Calculated properties

Task: estimate the rev-vdW-DF2//r2SCAN+rVV10 result for the reaction O-H* + WF6 → O-WF5* + HF (first ligand exchange) on rutile SnO2(110), hydroxylated with 4.7 terminal OH/nm² and 4.7 bridging OH/nm² (in-plane supercell area 1.29 nm²) (remark: r2SCAN+rVV10 missed its lab check on barriers; sensitive to the slab's thickness).
Answer: activation energy referenced to an intermediate 0.68 eV, transition state energy with respect to the isolated reactants -0.12 eV, reverse barrier from an intermediate 0.70 eV and energetic span δE, max(E_j − E_i) with state j after state i, desorption included 0.92 eV

Task: estimate the ωB97M-V//ωB97X-D3(BJ) result for the gas-phase dissociative electron attachment e⁻ + LaCl2(NEt2) → LaCl2 + NEt2⁻ (remark: not checked against measurements).
Answer: minimum energy thermochemically required for the reaction at 0 K 3.13 eV

Q: What does r2SCAN on r2SCAN+rVV10 geometries give for a surface Zr atom (bonded to 5 O, and to F of the adsorbate; 0.7 Å below the adsorbate-free surface's top heavy atom) beside the adsorbed product of the step WF5* → WF4* + F* (earlier: WF6 dissociates at its bond to F) on pristine monoclinic ZrO2(-111) (adsorbed at a surface density of 0.75 × 10¹⁴ per cm²) (remark: the product may have lower forms)?
A: The ground-state QTAIM charge of Zr is 2.65 e and the Bader atomic charge q(Zr) in the core-hole final state, hole charge counted is 2.73 e.

Q: What does r2SCAN ΔSCF on r2SCAN+rVV10 geometries give for a surface Ga atom (bonded to 3 N, and to I of the adsorbate; 0.1 Å below the adsorbate-free surface's top heavy atom) beside reacted SiH2I2 (split into H2ISi (on Ga and N) and I (on Ga)) on bare GaN(10-10) (coverage 1.01 per nm²) (remark: its lab check passed, but had no case like this; other products may be lower)?
A: The Ga 2p3/2 binding energy shift relative to the substrate peak is 0.27 eV, the initial-state contribution to the Ga 2p3/2 core-level shift relative to the substrate peak is 0.34 eV and the final-state relaxation term in BE(Ga 2p3/2) − BE(substrate Ga 2p3/2) is -0.07 eV.

Q: What does RPBE//rev-vdW-DF2 give for the bond scission of adsorbed CH3CHCH that gives CH2CHCH* and H* on rhodium (100)?
A: The E_TS − E_IS, with the adsorbed reactant as initial state is 0.44 eV.

Task: estimate the rev-vdW-DF2 result for AlH2(Me-amd) adsorbed on Al/Cu-terminated η2-CuAl(001) (axes b < c < a) (Me-amd: N,N'-dimethylacetamidinate).
Answer: r_max(C–N), adsorbate-internal bonds 1.57 angstrom, length of the Al–C bond in the adsorbed state 2.46 angstrom, C–C bond length in the adsorbate 1.52 angstrom and r_max(Al–H), adsorbate-internal bonds 1.68 angstrom

Task: estimate the DFT-PBEsol result for the band of the Si-O stretch of OH bonded to Si and Zn (one mode per cell) at the reacting site after the step Zn-O-H* + Hf(NMe2)4 → Zn-O-Hf(NMe2)3* + HNMe2 (earlier: ZnMe2 binds at O-H and loses Me as CH4, then H2O replaces the grafted group's Me with OH, releasing CH4) on Q³ α-cristobalite SiO2(101) surface (4.9 SiOH nm⁻²) (1.6 nm² per periodic cell) (remark: such values missed their lab check in r2SCAN+rVV10; the product may have lower forms).
Answer: wave number (harmonic) 827 cm^-1

Q: What does optB86b-vdW give for a bilayer of GaSe-type GaInSe2 (Se-Ga-In-Se from the bottom) on ZrSe2 midway between AbC AccA and AbC BaaB stacking (sites lettered from the bottom, anions in capitals, strained to a common lattice) (remark: not checked against measurements)?
A: The electrostatic potential jump from the vacuum below to the vacuum above is -217.3 mV.